harmonic transition-state theory on r²SCAN+rVV10//rev-vdW-DF2 predicts that CH3OH* + F* → CH3O* + HF* on Ir(211) (12.8 F/nm² precoverage) (A = 1.09 nm²) (remark: the same calculation in rev-vdW-DF2 missed its lab check on clean surfaces' barriers; the layer rearranges into a higher form than its reference, and a lower one may exist) has a log10 of the forward rate constant in s⁻¹ (200 °C, per site at unit coverages) of 13.0, a log10 of the forward rate constant in s⁻¹ (300 °C, per site at unit coverages) of 13.1 and a log10 of the forward rate constant in s⁻¹ (400 °C, per site at unit coverages) of 13.1. harmonic transition-state theory on r²SCAN+rVV10//rev-vdW-DF2 gives the reaction Ru(CH2CHCH2)2(cod)* → Ru(CH2CHCH2)2* + cod* on Ru(0001) precovered with 7.5 NH per nm² (1.59 nm² cell, cod: 1,5-cyclooctadiene) (remark: the same calculation in rev-vdW-DF2 missed its lab check on clean surfaces' barriers; the layer has a lower arrangement that the search missed; may be too fast, as any rise to the separated fragments isn't counted) a log10 of the forward rate constant in s⁻¹ (200 °C) of -9.5, a log10 of the forward rate constant in s⁻¹ (300 °C) of -5.0, a log10 of the forward rate constant in s⁻¹ (400 °C) of -1.8 and a log10 of the reaction probability per collision from the gas (300 °C, if the layer doesn't block it) of -13.1. harmonic transition-state theory on RPBE//rev-vdW-DF2 predicts that the reaction Rh(cod)(Cp)* → Rh(cyclo[CH2CH2CHCHCH2CHCHCH])(Cp)* + H* on Rh(211) precovered with 7.3 CO per nm² (1.78 nm² cell, cod: 1,5-cyclooctadiene) (remark: an adsorbate's ring lies on the surface, and has nearly left its metal; the barrier may be far too high, as the path may not begin at the reactant's lowest pose; may be too fast, as any rise to the separated fragments isn't counted; the reactant is unbound in this method, so this means little) has a log10 of the forward rate constant in s⁻¹ (200 °C) of -6.2, a log10 of the forward rate constant in s⁻¹ (300 °C) of -3.0 and a log10 of the forward rate constant in s⁻¹ (400 °C) of -0.7. harmonic transition-state theory on rev-vdW-DF2 gives the reaction MoCp2Cl2* + B* → MoCp2Cl* + BCl* on Mo(110) precovered with 24.0 B per nm² (A = 1.75 nm²) (remark: this method missed its lab check on clean surfaces' barriers; the search may have missed a lower arrangement of the layer; the path may rise further; only an estimate, as no saddle converged; may be too fast, as any rise to the separated fragments isn't counted) a log10 of the forward rate constant in s⁻¹ (200 °C, per site at unit coverages) of 0.8, a log10 of the forward rate constant in s⁻¹ (300 °C, per site at unit coverages) of 2.9 and a log10 of the forward rate constant in s⁻¹ (400 °C, per site at unit coverages) of 4.4.